First-principles data

* monoclinic ZrO2 (P21/c), Al on Zr's site next to Sr on Zr's site, charge -3: r²SCAN (remark: such values missed their lab check) initial-state O 1s binding-energy shift from the perfect crystal (one atom 1.0 Å from the defect's centre) -1.51 eV, initial-state O 1s binding-energy shift from the perfect crystal (one atom 2.1 Å from the defect's centre) -0.58 eV, initial-state O 1s binding-energy shift from the perfect crystal (one atom 2.3 Å from the defect's centre) -0.67 eV, initial-state O 1s binding-energy shift from the perfect crystal (one atom 2.6 Å from the defect's centre) -0.81 eV, initial-state O 1s binding-energy shift from the perfect crystal (one atom 3.1 Å from the defect's centre) -0.76 eV, initial-state O 1s binding-energy shift from the perfect crystal (one atom 3.2 Å from the defect's centre) -0.66 eV
* monoclinic HfO2, defect pair of a S-on-O substitution and a Lu-on-Hf substitution (S_O–Lu_Hf), charge state +3, at the O site coordinated by 3 Hf at 2.04–2.14 Å: r²SCAN (remark: such values missed their lab check) initial-state O 1s binding-energy shift from the perfect crystal (one atom 3.2 Å from the defect's centre) 0.60 eV, initial-state O 1s binding-energy shift from the perfect crystal (one atom 3.3 Å from the defect's centre) 0.70 eV, initial-state O 1s binding-energy shift from the perfect crystal (one atom 3.5 Å from the defect's centre) 0.50 eV, initial-state O 1s binding-energy shift from the perfect crystal (one atom 3.6 Å from the defect's centre) 0.97 eV, initial-state O 1s binding-energy shift from the perfect crystal (one atom 3.8 Å from the defect's centre) 0.68 eV, initial-state O 1s binding-energy shift from the perfect crystal (one atom 3.9 Å from the defect's centre) 0.38 eV
* ordered Hf0.5Zr0.5O2 (#7), defect pair of an Y-on-Zr substitution and a Sr-on-Hf substitution (Y_Zr–Sr_Hf), polar o-phase, (001) planes stacked Hf/Zr/Hf/Zr, q = -1: r²SCAN (remark: such values missed their lab check) initial-state O 1s binding-energy shift from the perfect crystal (one atom 3.0 Å from the defect's centre) -0.43 eV, initial-state O 1s binding-energy shift from the perfect crystal (one atom 3.2 Å from the defect's centre) -0.67 eV, initial-state O 1s binding-energy shift from the perfect crystal (one atom 3.6 Å from the defect's centre) -0.61 eV, initial-state O 1s binding-energy shift from the perfect crystal (one atom 3.7 Å from the defect's centre) 0.24 eV, initial-state O 1s binding-energy shift from the perfect crystal (one atom 3.8 Å from the defect's centre) -0.16 eV, initial-state O 1s binding-energy shift from the perfect crystal (one atom 3.9 Å from the defect's centre) -0.37 eV
* bixbyite Y2O3, defect pair of the O self-interstitial and a Hf-on-Y substitution (O_i–Hf_Y), charge state +1, at the Y site coordinated by 6 O at 2.25–2.33 Å: r²SCAN (remark: such values missed their lab check) initial-state O 1s binding-energy shift from the perfect crystal (one atom 3.1 Å from the defect's centre) 0.68 eV, initial-state O 1s binding-energy shift from the perfect crystal (one atom 3.5 Å from the defect's centre) 0.23 eV, initial-state O 1s binding-energy shift from the perfect crystal (one atom 3.8 Å from the defect's centre) 0.25 eV, initial-state O 1s binding-energy shift from the perfect crystal (one atom 3.9 Å from the defect's centre) 0.23 eV, initial-state O 1s binding-energy shift from the perfect crystal (one atom 4.1 Å from the defect's centre) 0.39 eV
* zircon-type HfSiO4, defect pair of a Hf-site vacancy and a F-on-O substitution (V_Hf–F_O), in the q = -3 charge state: r²SCAN (remark: such values missed their lab check) initial-state O 1s binding-energy shift from the perfect crystal (one atom 2.4 Å from the defect's centre) -1.69 eV, initial-state O 1s binding-energy shift from the perfect crystal (mean over 2 atoms 2.5 Å from the defect's centre, the lower in value of 2 sorts there) -2.19 eV, initial-state O 1s binding-energy shift from the perfect crystal (mean over 2 atoms 2.5 Å from the defect's centre, the higher in value of 2 sorts there) -1.95 eV, initial-state Si 2p binding-energy shift from the perfect crystal (one atom 2.6 Å from the defect's centre) -0.10 eV, initial-state Si 2p binding-energy shift from the perfect crystal (one atom 2.9 Å from the defect's centre) -1.45 eV, initial-state O 1s binding-energy shift from the perfect crystal (one atom 3.2 Å from the defect's centre) -2.22 eV
* hexagonal La2O3 (#164), defect pair of an O-site vacancy and a Sr-on-La substitution (V_O–Sr_La), q = -1, O site (6 × La, 2.73 Å): r²SCAN (remark: such values missed their lab check) initial-state O 1s binding-energy shift from the perfect crystal (mean over 2 atoms 4.2 Å from the defect's centre) -0.09 eV
* rhombohedral LaAlO3 (R-3c), interstitial H next to interstitial H, charge +2: r²SCAN (remark: such values missed their lab check) initial-state O 1s binding-energy shift from the perfect crystal (mean over 2 atoms 1.6 Å from the defect's centre) 0.56 eV, initial-state O 1s binding-energy shift from the perfect crystal (mean over 2 atoms 2.1 Å from the defect's centre) 2.05 eV, initial-state O 1s binding-energy shift from the perfect crystal (mean over 2 atoms 3.2 Å from the defect's centre) 0.27 eV, initial-state O 1s binding-energy shift from the perfect crystal (mean over 2 atoms 3.4 Å from the defect's centre) 0.26 eV
* beta-Ga2O3 (#12), defect pair of an In-on-Ga substitution and a Ge-on-Ga substitution (In_Ga–Ge_Ga), charge state +1, at two Ga sites coordinated by 4 O at 1.84–1.87 Å and 6 O at 1.94–2.07 Å, respectively: r²SCAN (remark: such values missed their lab check) initial-state O 1s binding-energy shift from the perfect crystal (one atom 0.9 Å from the defect's centre) 1.01 eV, initial-state O 1s binding-energy shift from the perfect crystal (one atom 2.3 Å from the defect's centre, the lower in value of 2 sorts there) 0.27 eV, initial-state O 1s binding-energy shift from the perfect crystal (one atom 2.3 Å from the defect's centre, the higher in value of 2 sorts there) 1.07 eV, initial-state O 1s binding-energy shift from the perfect crystal (one atom 2.4 Å from the defect's centre) 0.33 eV, initial-state O 1s binding-energy shift from the perfect crystal (one atom 2.9 Å from the defect's centre) 1.06 eV, initial-state O 1s binding-energy shift from the perfect crystal (one atom 3.0 Å from the defect's centre, the lower in value of 2 sorts there) 0.48 eV
* corundum (Al2O3), defect pair of an O-site vacancy and a Ga-on-Al substitution (V_O–Ga_Al), in the q = -2 charge state: r²SCAN (remark: such values missed their lab check) initial-state O 1s binding-energy shift from the perfect crystal (one atom 3.1 Å from the defect's centre, the higher in value of 2 sorts there) -0.48 eV, initial-state O 1s binding-energy shift from the perfect crystal (one atom 3.2 Å from the defect's centre, the lower in value of 2 sorts there) -1.02 eV, initial-state O 1s binding-energy shift from the perfect crystal (one atom 3.2 Å from the defect's centre, the higher in value of 2 sorts there) -0.72 eV
* periclase (MgO), defect pair of a Ga-on-Mg substitution and a B-on-Mg substitution (Ga_Mg–B_Mg), in the q = +2 charge state: r²SCAN (remark: such values missed their lab check) initial-state O 1s binding-energy shift from the perfect crystal (mean over 2 atoms 1.6 Å from the defect's centre) 0.70 eV, initial-state O 1s binding-energy shift from the perfect crystal (one atom 1.9 Å from the defect's centre) 2.51 eV, initial-state O 1s binding-energy shift from the perfect crystal (one atom 2.6 Å from the defect's centre) 1.25 eV, initial-state O 1s binding-energy shift from the perfect crystal (one atom 2.7 Å from the defect's centre, the lower in value of 2 sorts there) -0.14 eV, initial-state O 1s binding-energy shift from the perfect crystal (mean over 2 atoms 2.7 Å from the defect's centre, the higher in value of 2 sorts there) 2.49 eV, initial-state O 1s binding-energy shift from the perfect crystal (one atom 3.0 Å from the defect's centre) 1.11 eV